With r²SCAN, we obtain for NbRu3Co2Al4 [P4mm] an elastic constant C33 of 364.1 GPa, an elastic constant C44 of 105.9 GPa, a Poisson's ratio (Hill average) of 0.276, a longitudinal speed of sound in a polycrystal of 6.702 km/s, a transverse speed of sound in a polycrystal of 3.728 km/s and an elastic Debye temperature of 523.3 K. With PBEsol, we obtain for the Y-Zn-Ga compound Y3ZnGa2 [P-3m1, trigonal] an elastic constant C33 of 152.6 GPa, an elastic constant C44 of 35.48 GPa, a Poisson's ratio (Hill average) of 0.263, a longitudinal speed of sound in a polycrystal of 4.607 km/s, a transverse speed of sound in a polycrystal of 2.612 km/s and an elastic Debye temperature of 309.3 K. Calculations on CaNiPN [P4/nmm, tetragonal] with PBEsol yield an elastic constant C33 of 275.6 GPa, an elastic constant C44 of 77.39 GPa, a Poisson's ratio (Hill average) of 0.275, a longitudinal speed of sound in a polycrystal of 7.021 km/s, a transverse speed of sound in a polycrystal of 3.909 km/s and an elastic Debye temperature of 547.9 K. Calculations on the Ta-W compound Ta3W4 [I4/mmm, tetragonal] with PBEsol yield an elastic constant C33 of 412.0 GPa, an elastic constant C44 of 116.4 GPa, a Poisson's ratio (Hill average) of 0.304, a longitudinal speed of sound in a polycrystal of 4.830 km/s, a transverse speed of sound in a polycrystal of 2.564 km/s and an elastic Debye temperature of 335.7 K. With PBEsol, we obtain for Hf3N [P6322] an elastic constant C33 of 302.3 GPa, an elastic constant C44 of 85.39 GPa, a Poisson's ratio (Hill average) of 0.283, a longitudinal speed of sound in a polycrystal of 4.547 km/s, a transverse speed of sound in a polycrystal of 2.503 km/s and an elastic Debye temperature of 323.5 K. With PBEsol, we obtain for HfZn3Ga3 [R-3m] an elastic constant C33 of 157.0 GPa, an elastic constant C44 of 36.72 GPa and a Poisson's ratio (Hill average) of 0.259. With PBEsol, we obtain for the Fr-K-Au-Bi compound FrK2Au3Bi2 [R-3m, rhombohedral] an elastic constant C33 of 33.55 GPa, an elastic constant C44 of 15.02 GPa, a Poisson's ratio (Hill average) of 0.277, a longitudinal speed of sound in a polycrystal of 2.033 km/s, a transverse speed of sound in a polycrystal of 1.129 km/s and an elastic Debye temperature of 117.8 K. Calculations on VZn3Ga3 [R-3m] with HSE06 yield an elastic constant C33 of 171.3 GPa, an elastic constant C44 of 43.74 GPa, a Poisson's ratio (Hill average) of 0.249, a longitudinal speed of sound in a polycrystal of 5.130 km/s, a transverse speed of sound in a polycrystal of 2.968 km/s and an elastic Debye temperature of 390.3 K. With PBEsol, we obtain for the Y-Ru-Al-Sn compound Y3RuAl3Sn2 [P-62m, hexagonal] an elastic constant C33 of 165.8 GPa, an elastic constant C44 of 81.71 GPa, a Poisson's ratio (Hill average) of 0.230, a longitudinal speed of sound in a polycrystal of 5.232 km/s, a transverse speed of sound in a polycrystal of 3.100 km/s and an elastic Debye temperature of 368.6 K. With PBEsol, we obtain for the Nb-V-Sn compound Nb3V4Sn2 [P-3m1, trigonal] an elastic constant C33 of 306.3 GPa, an elastic constant C44 of 54.35 GPa, a Poisson's ratio (Hill average) of 0.352, a longitudinal speed of sound in a polycrystal of 5.508 km/s, a transverse speed of sound in a polycrystal of 2.633 km/s and an elastic Debye temperature of 349.5 K. With PBEsol, we obtain for Cr3B2 (chromium boride) [P4/mbm, tetragonal] an elastic constant C33 of 547.3 GPa, an elastic constant C44 of 238.5 GPa, a Poisson's ratio (Hill average) of 0.224, a longitudinal speed of sound in a polycrystal of 9.493 km/s, a transverse speed of sound in a polycrystal of 5.661 km/s and an elastic Debye temperature of 907.2 K. With r²SCAN, we obtain for the Mo-V-Co compound Mo2V3Co [R-3m, rhombohedral] an elastic constant C33 of 407.1 GPa, an elastic constant C44 of 60.22 GPa, a Poisson's ratio (Hill average) of 0.355, a longitudinal speed of sound in a polycrystal of 6.400 km/s, a transverse speed of sound in a polycrystal of 3.036 km/s and an elastic Debye temperature of 427.3 K. Calculations on Ca2Pt2Pd2P3 (calcium platinum palladium phosphide) [I-4m2, tetragonal] with PBEsol yield an elastic constant C33 of 224.0 GPa, an elastic constant C44 of 37.15 GPa, a Poisson's ratio (Hill average) of 0.357, a longitudinal speed of sound in a polycrystal of 4.789 km/s, a transverse speed of sound in a polycrystal of 2.256 km/s and an elastic Debye temperature of 291.2 K. With r²SCAN, we obtain for the Zr-In-Al compound Zr3In2Al [P4/mmm, tetragonal] an elastic constant C33 of 156.8 GPa, an elastic constant C44 of 85.86 GPa, a Poisson's ratio (Hill average) of 0.267, a longitudinal speed of sound in a polycrystal of 5.066 km/s, a transverse speed of sound in a polycrystal of 2.854 km/s and an elastic Debye temperature of 342.4 K. Calculations on CsSrSb (cesium strontium antimonide) [P4/nmm, tetragonal] with HSE06 yield an elastic constant C33 of 25.38 GPa, an elastic constant C44 of 4.51 GPa, a Poisson's ratio (Hill average) of 0.294, a longitudinal speed of sound in a polycrystal of 2.571 km/s, a transverse speed of sound in a polycrystal of 1.389 km/s and an elastic Debye temperature of 126.6 K. Calculations on the Ir-Zn-Ga compound Ir3ZnGa2 [P4/mmm, tetragonal] with PBEsol yield an elastic constant C33 of 364.6 GPa, an elastic constant C44 of 106.2 GPa, a Poisson's ratio (Hill average) of 0.317, a longitudinal speed of sound in a polycrystal of 4.885 km/s, a transverse speed of sound in a polycrystal of 2.526 km/s and an elastic Debye temperature of 352.9 K.